Relaxed structures from a DFT study of a neutral Al atom on Si's site in clean Si(001)-2×1, strained by −3.0% in its plane

They can include metastable forms and reference structures, such as a clean host or a free molecule. Learned potentials proposed many of the starting structures, and made any amorphous part.

A slab (AlH32Si223, net moment 1 μB), relaxed in r2SCAN+rVV10 with the first 64 atoms held:
256
Lattice="14.9135 0 0 0 14.9135 0 0 0 32.5" pbc="T T F"
H 1.111 1.864 6
H 2.618 1.864 6
H 4.839 1.864 6
H 6.346 1.864 6
H 8.568 1.864 6
H 10.074 1.864 6
H 12.296 1.864 6
H 13.803 1.864 6
H 1.111 5.593 6
H 2.618 5.593 6
H 4.839 5.593 6
H 6.346 5.593 6
H 8.568 5.593 6
H 10.074 5.593 6
H 12.296 5.593 6
H 13.803 5.593 6
H 1.111 9.321 6
H 2.618 9.321 6
H 4.839 9.321 6
H 6.346 9.321 6
H 8.568 9.321 6
H 10.074 9.321 6
H 12.296 9.321 6
H 13.803 9.321 6
H 1.111 13.049 6
H 2.618 13.049 6
H 4.839 13.049 6
H 6.346 13.049 6
H 8.568 13.049 6
H 10.074 13.049 6
H 12.296 13.049 6
H 13.803 13.049 6
Si 0 1.864 6.993
Si 3.728 1.864 6.993
Si 7.457 1.864 6.993
Si 11.185 1.864 6.993
Si 0 5.593 6.993
Si 3.728 5.593 6.993
Si 7.457 5.593 6.993
Si 11.185 5.593 6.993
Si 0 9.321 6.993
Si 3.728 9.321 6.993
Si 7.457 9.321 6.993
Si 11.185 9.321 6.993
Si 0 13.049 6.993
Si 3.728 13.049 6.993
Si 7.457 13.049 6.993
Si 11.185 13.049 6.993
Si 0 0 8.38
Si 3.728 0 8.38
Si 7.457 0 8.38
Si 11.185 0 8.38
Si 0 3.728 8.38
Si 3.728 3.728 8.38
Si 7.457 3.728 8.38
Si 11.185 3.728 8.38
Si 0 7.457 8.38
Si 3.728 7.457 8.38
Si 7.457 7.457 8.38
Si 11.185 7.457 8.38
Si 0 11.185 8.38
Si 3.728 11.185 8.38
Si 7.457 11.185 8.38
Si 11.185 11.185 8.38
Si 5.593 0.001 9.772
Si 9.321 -0.001 9.765
Si 13.048 0.001 9.772
Si 1.864 3.727 9.765
Si 5.593 3.729 9.772
Si 9.321 3.728 9.765
Si 13.049 3.729 9.772
Si 1.864 7.456 9.763
Si 5.593 7.457 9.771
Si 9.321 7.456 9.764
Si 13.049 7.457 9.771
Si 1.864 11.185 9.764
Si 5.593 11.186 9.771
Si 9.321 11.185 9.764
Si 13.049 11.186 9.771
Si 1.863 14.911 9.764
Si 1.865 1.86 11.149
Si 9.321 1.863 11.15
Si 1.864 5.592 11.149
Si 1.866 9.32 11.147
Si 9.321 9.32 11.148
Si 5.594 1.865 11.165
Si 13.048 1.865 11.165
Si 5.594 5.594 11.163
Si 9.321 5.593 11.15
Si 13.048 5.594 11.163
Si 5.594 9.322 11.162
Si 13.047 9.322 11.162
Si 1.862 13.048 11.152
Si 9.321 13.049 11.15
Si 5.595 13.05 11.163
Si 13.047 13.05 11.163
Si 0.008 1.862 12.544
Si 3.72 1.861 12.545
Si 7.467 1.864 12.548
Si 11.176 1.865 12.548
Si 0.007 5.596 12.545
Si 3.721 5.595 12.543
Si 7.465 5.594 12.547
Si 11.177 5.595 12.546
Si 0.008 9.321 12.539
Si 3.722 9.322 12.542
Si 7.466 9.319 12.544
Si 11.176 9.32 12.546
Si 0.004 13.049 12.547
Si 7.466 13.047 12.549
Si 11.176 13.047 12.547
Si 3.723 13.051 12.542
Si 0.017 0 13.937
Si 7.477 -0.001 13.937
Si 11.176 -0.001 13.936
Si 0.01 3.729 13.929
Si 3.707 3.728 13.929
Si 7.468 3.729 13.936
Si 11.164 3.731 13.937
Si 0.016 7.462 13.933
Si 3.721 7.46 13.932
Si 7.476 7.458 13.937
Si 11.174 7.458 13.938
Si 0.002 11.18 13.932
Si 3.714 11.188 13.928
Si 7.47 11.18 13.937
Si 11.164 11.183 13.938
Si 3.726 14.911 13.937
Si 1.873 0.01 15.348
Si 1.858 3.744 15.346
Si 5.583 3.72 15.289
Si 13.046 3.726 15.292
Si 1.869 7.472 15.344
Si 5.597 7.455 15.298
Si 13.053 7.46 15.299
Si 1.859 11.198 15.334
Si 5.589 11.176 15.295
Si 13.04 11.167 15.301
Si 5.604 14.902 15.306
Si 13.052 14.906 15.302
Si 9.315 3.738 15.357
Si 9.325 7.458 15.357
Si 9.316 11.173 15.359
Si 9.328 14.91 15.355
Si 1.87 1.88 16.742
Si 5.595 1.86 16.675
Si 9.322 1.867 16.748
Si 13.049 1.863 16.673
Si 1.861 5.612 16.746
Si 5.588 5.582 16.666
Si 13.05 5.591 16.668
Si 1.862 9.343 16.736
Si 5.596 9.317 16.682
Si 13.025 9.311 16.699
Si 5.609 13.031 16.684
Si 13.054 13.033 16.674
Si 1.868 13.056 16.74
Si 9.317 5.6 16.764
Si 9.32 9.313 16.771
Si 9.325 13.041 16.752
Si 3.769 1.886 18.1
Si 7.423 1.851 18.102
Si 11.222 1.862 18.102
Si 14.882 1.882 18.09
Si 3.763 5.617 18.095
Si 7.402 5.598 18.102
Si 11.232 5.611 18.101
Si 14.873 5.628 18.098
Si 3.758 9.347 18.093
Si 7.416 9.29 18.119
Si 11.205 9.278 18.15
Si 14.878 9.35 18.089
Si 7.435 13.016 18.12
Si 11.229 13.014 18.099
Si 3.769 13.053 18.092
Si 14.884 13.063 18.097
Si 3.767 0.009 19.468
Si 14.849 0.019 19.48
Si 7.417 3.725 19.48
Si 11.279 3.743 19.479
Si 3.812 3.759 19.487
Si 14.89 3.755 19.468
Si 7.335 7.432 19.515
Si 3.728 7.488 19.479
Si 14.833 7.502 19.486
Si 7.448 11.143 19.52
Si 3.816 11.202 19.497
Si 11.263 11.16 19.518
Si 14.884 11.206 19.492
Si 7.388 14.895 19.489
Si 11.242 14.89 19.462
Si 11.185 7.414 19.56
Si 9.354 3.622 20.738
Si 9.328 14.789 20.735
Si 1.854 0.009 20.76
Si 1.889 3.744 20.76
Si 1.824 7.476 20.766
Si 9.363 11.056 20.828
Si 1.894 11.199 20.771
Si 5.56 0.009 20.964
Si 13.034 0.02 20.964
Si 5.625 3.764 20.982
Si 13.094 3.765 20.963
Al 9.223 7.266 20.962
Si 5.512 7.512 20.967
Si 13.03 7.53 20.97
Si 5.632 11.21 20.993
Si 13.088 11.22 20.996
Si 9.342 1.733 22.077
Si 1.879 1.876 22.122
Si 1.855 5.608 22.129
Si 1.859 9.335 22.14
Si 9.325 12.958 22.141
Si 1.87 13.065 22.139
Si 9.342 9.252 22.336
Si 5.575 1.882 22.369
Si 13.093 1.897 22.369
Si 9.257 5.198 22.42
Si 5.548 5.658 22.382
Si 13.113 5.657 22.352
Si 5.586 9.361 22.429
Si 13.027 9.379 22.445
Si 5.602 13.08 22.412
Si 13.054 13.094 22.412
Si 7.567 1.812 23.57
Si 11.132 2.036 23.622
Si 11.181 5.756 23.637
Si 0.114 1.773 23.683
Si 3.644 2.009 23.691
Si 3.615 5.507 23.692
Si 0.1 5.751 23.711
Si 0.09 9.243 23.702
Si 3.627 9.474 23.71
Si 3.643 12.959 23.699
Si 11.086 13.04 23.69
Si 0.098 13.205 23.702
Si 7.559 13.252 23.696
Si 7.404 5.932 23.785
Si 7.501 9.345 23.802
Si 11.153 9.672 23.864
Si 2.74 0.029 24.44
Si 10.171 0.116 24.409
Si 0.998 3.762 24.435
Si 8.216 3.896 24.35
Si 2.723 7.493 24.449
Si 10.176 7.693 24.395
Si 0.996 11.223 24.451
Si 8.454 11.303 24.519
Si 10.502 3.907 24.878
Si 0.541 0.038 25.236
Si 7.976 0.131 25.203
Si 3.197 3.755 25.227
Si 0.525 7.499 25.244
Si 3.194 11.221 25.243
Si 8.007 7.6 25.311
Si 10.668 11.413 25.375

A slab (AlH32Si223, net moment 1 μB), relaxed in r2SCAN+rVV10 with the first 64 atoms held:
256
Lattice="14.9135 0 0 0 14.9135 0 0 0 32.5" pbc="T T F"
H 1.111 1.864 6
H 2.618 1.864 6
H 4.839 1.864 6
H 6.346 1.864 6
H 8.568 1.864 6
H 10.074 1.864 6
H 12.296 1.864 6
H 13.803 1.864 6
H 1.111 5.593 6
H 2.618 5.593 6
H 4.839 5.593 6
H 6.346 5.593 6
H 8.568 5.593 6
H 10.074 5.593 6
H 12.296 5.593 6
H 13.803 5.593 6
H 1.111 9.321 6
H 2.618 9.321 6
H 4.839 9.321 6
H 6.346 9.321 6
H 8.568 9.321 6
H 10.074 9.321 6
H 12.296 9.321 6
H 13.803 9.321 6
H 1.111 13.049 6
H 2.618 13.049 6
H 4.839 13.049 6
H 6.346 13.049 6
H 8.568 13.049 6
H 10.074 13.049 6
H 12.296 13.049 6
H 13.803 13.049 6
Si 0 1.864 6.993
Si 3.728 1.864 6.993
Si 7.457 1.864 6.993
Si 11.185 1.864 6.993
Si 0 5.593 6.993
Si 3.728 5.593 6.993
Si 7.457 5.593 6.993
Si 11.185 5.593 6.993
Si 0 9.321 6.993
Si 3.728 9.321 6.993
Si 7.457 9.321 6.993
Si 11.185 9.321 6.993
Si 0 13.049 6.993
Si 3.728 13.049 6.993
Si 7.457 13.049 6.993
Si 11.185 13.049 6.993
Si 0 0 8.38
Si 3.728 0 8.38
Si 7.457 0 8.38
Si 11.185 0 8.38
Si 0 3.728 8.38
Si 3.728 3.728 8.38
Si 7.457 3.728 8.38
Si 11.185 3.728 8.38
Si 0 7.457 8.38
Si 3.728 7.457 8.38
Si 7.457 7.457 8.38
Si 11.185 7.457 8.38
Si 0 11.185 8.38
Si 3.728 11.185 8.38
Si 7.457 11.185 8.38
Si 11.185 11.185 8.38
Si 5.593 0 9.772
Si 1.864 3.729 9.764
Si 5.593 3.729 9.772
Si 9.321 3.727 9.765
Si 13.051 3.727 9.772
Si 1.863 7.458 9.764
Si 5.592 7.458 9.772
Si 9.321 7.456 9.765
Si 13.05 7.456 9.772
Si 1.862 11.191 9.762
Si 5.593 11.187 9.772
Si 9.321 11.185 9.765
Si 13.051 11.187 9.771
Si 1.863 14.912 9.763
Si 9.321 14.912 9.765
Si 13.051 14.908 9.77
Si 1.862 1.861 11.145
Si 1.863 5.593 11.149
Si 1.855 9.328 11.142
Si 5.595 1.864 11.165
Si 9.323 1.862 11.15
Si 13.058 1.857 11.157
Si 5.592 5.594 11.164
Si 9.321 5.591 11.151
Si 13.051 5.591 11.163
Si 5.59 9.324 11.164
Si 9.319 9.321 11.151
Si 13.052 9.323 11.16
Si 9.32 13.049 11.154
Si 13.048 13.048 11.168
Si 1.864 13.051 11.153
Si 5.592 13.051 11.167
Si 0.012 1.862 12.548
Si 3.717 1.862 12.539
Si 7.467 1.866 12.548
Si 11.189 1.851 12.534
Si 0.009 5.591 12.549
Si 3.718 5.595 12.545
Si 7.465 5.592 12.547
Si 11.18 5.589 12.544
Si 0.006 9.319 12.549
Si 3.709 9.336 12.533
Si 7.462 9.318 12.548
Si 11.181 9.325 12.539
Si 0.007 13.048 12.55
Si 7.464 13.049 12.551
Si 11.175 13.046 12.553
Si 3.72 13.055 12.552
Si 0.02 -0.001 13.94
Si 3.721 0.007 13.942
Si 7.474 0.002 13.944
Si 0.017 3.726 13.939
Si 3.709 3.723 13.926
Si 7.471 3.729 13.941
Si 11.184 3.711 13.917
Si 0.015 7.455 13.941
Si 3.701 7.476 13.915
Si 7.47 7.455 13.941
Si 11.178 7.462 13.923
Si 0.006 11.183 13.94
Si 3.707 11.189 13.94
Si 7.462 11.183 13.942
Si 11.163 11.18 13.943
Si 11.176 14.912 13.941
Si 5.598 0.012 15.309
Si 5.58 3.735 15.288
Si 9.344 3.72 15.33
Si 13.05 3.725 15.3
Si 9.337 7.447 15.34
Si 13.049 7.45 15.302
Si 5.569 7.466 15.276
Si 5.584 11.187 15.306
Si 13.042 11.18 15.305
Si 13.055 14.91 15.304
Si 1.871 0.003 15.358
Si 9.326 0.001 15.36
Si 1.866 3.733 15.358
Si 1.869 7.456 15.357
Si 1.855 11.186 15.358
Si 9.309 11.173 15.361
Si 5.557 5.609 16.638
Si 5.599 1.883 16.69
Si 13.053 1.862 16.682
Si 9.364 5.577 16.714
Si 13.064 5.586 16.686
Si 5.582 9.316 16.682
Si 13.042 9.313 16.682
Si 13.048 13.045 16.685
Si 5.59 13.055 16.687
Si 1.869 1.868 16.759
Si 9.321 1.872 16.76
Si 1.867 5.595 16.765
Si 1.859 9.321 16.757
Si 9.309 9.302 16.761
Si 9.318 13.044 16.759
Si 1.863 13.051 16.758
Si 3.77 1.874 18.114
Si 7.423 1.876 18.122
Si 11.225 1.862 18.108
Si 14.88 1.865 18.111
Si 3.772 5.594 18.107
Al 7.427 5.591 18.119
Si 11.234 5.577 18.097
Si 14.883 5.595 18.116
Si 3.759 9.322 18.114
Si 7.405 9.305 18.113
Si 11.213 9.31 18.108
Si 14.87 9.316 18.109
Si 3.763 13.049 18.115
Si 11.219 13.039 18.111
Si 7.417 13.052 18.113
Si 14.875 13.053 18.113
Si 3.763 0.006 19.498
Si 7.373 0.004 19.513
Si 14.833 0.005 19.507
Si 3.825 3.735 19.51
Si 11.27 3.722 19.505
Si 14.887 3.728 19.501
Si 11.201 7.441 19.492
Si 3.759 7.457 19.502
Si 14.824 7.458 19.509
Si 3.802 11.184 19.509
Si 7.408 11.179 19.497
Si 11.259 11.172 19.501
Si 14.873 11.182 19.494
Si 11.219 14.909 19.493
Si 7.437 3.686 19.59
Si 7.335 7.502 19.586
Si 1.843 0.006 20.781
Si 1.898 3.73 20.782
Si 9.372 3.685 20.82
Si 9.287 7.446 20.792
Si 1.836 7.462 20.783
Si 1.878 11.184 20.781
Si 9.332 11.156 20.771
Si 9.3 14.905 20.779
Si 5.555 0.007 21.005
Si 13.013 0.001 20.995
Si 5.62 3.714 21.035
Si 13.085 3.726 20.998
Si 5.528 7.484 21.044
Si 13 7.454 20.995
Si 5.615 11.182 21.005
Si 13.075 11.18 20.992
Si 1.864 5.595 22.149
Si 9.308 13.027 22.129
Si 1.855 13.051 22.143
Si 9.35 1.825 22.2
Si 1.873 1.867 22.156
Si 9.322 5.575 22.16
Si 1.859 9.324 22.159
Si 9.324 9.308 22.172
Si 13.052 1.863 22.427
Si 5.584 5.596 22.445
Si 13.045 5.591 22.422
Si 13.039 9.319 22.423
Si 13.04 13.047 22.412
Si 5.581 13.051 22.429
Si 5.579 1.856 22.461
Si 5.563 9.34 22.468
Si 0.096 1.739 23.711
Si 7.55 1.73 23.731
Si 3.626 1.984 23.746
Si 3.624 5.487 23.726
Si 11.093 5.485 23.72
Si 0.089 5.706 23.707
Si 7.551 5.7 23.723
Si 0.081 9.195 23.714
Si 7.541 9.194 23.725
Si 3.61 9.464 23.749
Si 11.095 9.453 23.729
Si 3.616 12.94 23.713
Si 11.075 12.941 23.684
Si 0.081 13.162 23.698
Si 7.549 13.159 23.701
Si 11.126 1.984 23.766
Si 2.709 0.004 24.472
Si 10.201 0.011 24.472
Si 0.984 3.724 24.466
Si 8.453 3.717 24.468
Si 2.716 7.469 24.474
Si 10.197 7.468 24.472
Si 0.972 11.182 24.463
Si 8.453 11.178 24.457
Si 0.514 7.45 25.249
Si 10.652 11.212 25.247
Si 0.507 14.901 25.247
Si 3.178 3.741 25.264
Si 10.651 3.747 25.263
Si 7.996 7.449 25.259
Si 3.162 11.212 25.273
Si 7.994 14.891 25.259

A slab (AlH32Si223, net moment 1 μB), relaxed in r2SCAN+rVV10 with the first 64 atoms held:
256
Lattice="14.9135 0 0 0 14.9135 0 0 0 32.5" pbc="T T F"
H 1.111 1.864 6
H 2.618 1.864 6
H 4.839 1.864 6
H 6.346 1.864 6
H 8.568 1.864 6
H 10.074 1.864 6
H 12.296 1.864 6
H 13.803 1.864 6
H 1.111 5.593 6
H 2.618 5.593 6
H 4.839 5.593 6
H 6.346 5.593 6
H 8.568 5.593 6
H 10.074 5.593 6
H 12.296 5.593 6
H 13.803 5.593 6
H 1.111 9.321 6
H 2.618 9.321 6
H 4.839 9.321 6
H 6.346 9.321 6
H 8.568 9.321 6
H 10.074 9.321 6
H 12.296 9.321 6
H 13.803 9.321 6
H 1.111 13.049 6
H 2.618 13.049 6
H 4.839 13.049 6
H 6.346 13.049 6
H 8.568 13.049 6
H 10.074 13.049 6
H 12.296 13.049 6
H 13.803 13.049 6
Si 0 1.864 6.993
Si 3.728 1.864 6.993
Si 7.457 1.864 6.993
Si 11.185 1.864 6.993
Si 0 5.593 6.993
Si 3.728 5.593 6.993
Si 7.457 5.593 6.993
Si 11.185 5.593 6.993
Si 0 9.321 6.993
Si 3.728 9.321 6.993
Si 7.457 9.321 6.993
Si 11.185 9.321 6.993
Si 0 13.049 6.993
Si 3.728 13.049 6.993
Si 7.457 13.049 6.993
Si 11.185 13.049 6.993
Si 0 0 8.38
Si 3.728 0 8.38
Si 7.457 0 8.38
Si 11.185 0 8.38
Si 0 3.728 8.38
Si 3.728 3.728 8.38
Si 7.457 3.728 8.38
Si 11.185 3.728 8.38
Si 0 7.457 8.38
Si 3.728 7.457 8.38
Si 7.457 7.457 8.38
Si 11.185 7.457 8.38
Si 0 11.185 8.38
Si 3.728 11.185 8.38
Si 7.457 11.185 8.38
Si 11.185 11.185 8.38
Si 1.864 0.002 9.767
Si 5.593 0.005 9.775
Si 13.049 -0.001 9.774
Si 1.865 3.733 9.768
Si 5.588 3.728 9.765
Si 9.329 3.714 9.753
Si 13.05 3.729 9.775
Si 1.864 7.458 9.768
Si 5.591 7.461 9.772
Si 9.322 7.452 9.765
Si 13.049 7.456 9.776
Si 1.864 11.185 9.767
Si 5.585 11.198 9.761
Si 9.326 11.186 9.758
Si 13.049 11.181 9.775
Si 9.321 14.909 9.767
Si 9.333 5.57 11.134
Si 5.58 9.342 11.15
Si 9.318 9.326 11.144
Si 1.866 1.867 11.153
Si 5.596 1.87 11.172
Si 9.323 1.86 11.158
Si 13.051 1.863 11.167
Si 1.871 5.596 11.158
Si 5.595 5.587 11.158
Si 13.051 5.592 11.171
Si 1.861 9.323 11.156
Si 13.041 9.318 11.172
Si 9.319 13.043 11.159
Si 13.048 13.047 11.167
Si 1.863 13.051 11.153
Si 5.592 13.053 11.172
Si 7.479 5.559 12.496
Si 7.45 9.354 12.497
Si 0.01 1.865 12.552
Si 3.722 1.872 12.553
Si 7.468 1.861 12.556
Si 11.181 1.862 12.553
Si 0.012 5.594 12.553
Si 3.73 5.604 12.556
Si 11.177 5.593 12.554
Si 0.003 9.319 12.553
Si 3.719 9.324 12.553
Si 11.166 9.311 12.557
Si 0.006 13.049 12.552
Si 11.177 13.044 12.553
Si 3.718 13.054 12.553
Si 7.462 13.05 12.557
Si 0.018 0 13.943
Si 3.719 0.006 13.943
Si 0.013 3.729 13.943
Si 3.716 3.737 13.944
Si 7.473 3.735 13.94
Si 11.171 3.727 13.944
Si 0.018 7.457 13.945
Si 0.005 11.184 13.943
Si 3.707 11.189 13.944
Si 7.46 11.177 13.942
Si 11.163 11.179 13.944
Si 11.178 14.91 13.942
Si 7.476 -0.001 13.953
Si 3.714 7.466 13.955
Al 7.485 7.454 13.966
Si 11.176 7.451 13.957
Si 5.595 0.006 15.31
Si 5.595 3.746 15.306
Si 13.049 3.727 15.309
Si 13.058 7.454 15.308
Si 5.583 11.183 15.31
Si 13.041 11.182 15.308
Si 13.055 14.912 15.309
Si 1.87 0.004 15.361
Si 1.863 3.733 15.36
Si 9.321 3.732 15.362
Si 9.376 7.441 15.429
Si 1.863 7.462 15.362
Si 5.552 7.476 15.36
Si 1.855 11.188 15.361
Si 9.31 11.169 15.36
Si 9.331 14.909 15.363
Si 5.595 1.877 16.688
Si 13.053 1.863 16.69
Si 5.584 5.601 16.707
Si 13.053 5.59 16.692
Si 5.563 9.334 16.719
Si 13.043 9.318 16.691
Si 13.048 13.047 16.689
Si 5.59 13.051 16.69
Si 1.866 1.869 16.762
Si 9.326 1.864 16.763
Si 1.871 5.596 16.763
Si 9.355 5.577 16.796
Si 1.861 9.325 16.765
Si 9.335 9.319 16.786
Si 9.321 13.038 16.76
Si 1.862 13.052 16.762
Si 3.768 1.873 18.116
Si 7.423 1.866 18.114
Si 11.227 1.863 18.119
Si 14.88 1.863 18.118
Si 3.763 5.585 18.135
Si 7.426 5.596 18.116
Si 11.245 5.566 18.146
Si 14.883 5.595 18.117
Si 3.747 9.346 18.145
Si 7.416 9.32 18.117
Si 11.229 9.332 18.138
Si 14.872 9.321 18.118
Si 11.222 13.041 18.117
Si 3.762 13.051 18.118
Si 7.42 13.051 18.114
Si 14.875 13.054 18.117
Si 3.762 0.006 19.502
Si 7.376 0.001 19.509
Si 14.833 0.002 19.513
Si 3.807 3.725 19.526
Si 7.428 3.731 19.505
Si 11.285 3.711 19.535
Si 14.883 3.729 19.505
Si 3.76 7.462 19.508
Si 7.377 7.458 19.513
Si 11.225 7.452 19.508
Si 14.833 7.458 19.512
Si 3.797 11.203 19.533
Si 7.42 11.186 19.505
Si 11.275 11.191 19.529
Si 14.877 11.188 19.505
Si 11.222 14.908 19.503
Si 1.842 0.005 20.787
Si 1.885 3.728 20.796
Si 9.349 3.725 20.789
Si 1.84 7.462 20.791
Si 9.3 7.453 20.786
Si 1.875 11.198 20.8
Si 9.342 11.186 20.788
Si 9.3 14.911 20.783
Si 5.56 0.002 21.001
Si 13.018 -0.001 21.007
Si 5.631 3.729 21.006
Si 13.098 3.719 21.021
Si 5.559 7.46 21.005
Si 13.019 7.455 21.01
Si 5.626 11.191 21.007
Si 13.09 11.191 21.017
Si 1.862 1.864 22.164
Si 9.323 1.86 22.156
Si 1.864 5.597 22.16
Si 9.324 5.59 22.158
Si 1.861 9.327 22.159
Si 9.321 9.319 22.154
Si 9.319 13.049 22.158
Si 1.857 13.061 22.167
Si 5.596 1.865 22.431
Si 13.058 1.856 22.443
Si 5.595 5.595 22.43
Si 13.055 5.592 22.436
Si 5.593 9.324 22.43
Si 13.053 9.32 22.435
Si 5.594 13.054 22.433
Si 13.055 13.054 22.441
Si 0.098 1.739 23.735
Si 7.553 1.746 23.717
Si 3.639 1.984 23.719
Si 11.094 1.979 23.719
Si 3.638 5.477 23.719
Si 11.095 5.473 23.721
Si 0.096 5.711 23.726
Si 7.551 5.714 23.72
Si 0.094 9.203 23.726
Si 7.551 9.205 23.716
Si 3.635 9.443 23.717
Si 11.091 9.438 23.716
Si 3.636 12.936 23.72
Si 11.091 12.931 23.719
Si 0.094 13.175 23.736
Si 7.55 13.173 23.722
Si 2.739 0.003 24.472
Si 10.189 -0.001 24.467
Si 0.997 3.727 24.47
Si 8.451 3.731 24.463
Si 2.738 7.459 24.465
Si 10.192 7.456 24.465
Si 0.994 11.187 24.471
Si 8.449 11.188 24.463
Si 0.543 0.002 25.277
Si 7.991 0.004 25.26
Si 3.199 3.73 25.255
Si 10.651 3.726 25.254
Si 0.54 7.457 25.261
Si 7.992 7.461 25.255
Si 3.196 11.188 25.255
Si 10.649 11.184 25.252
